Computed values

monoclinic K₃Y₂NpS₆ (space group C2/m) by r2SCAN+rVV10 -> E_form -2.12 eV per atom
Cu5Zn (space group C2/m) by r²SCAN -> E_form -0.05 eV per atom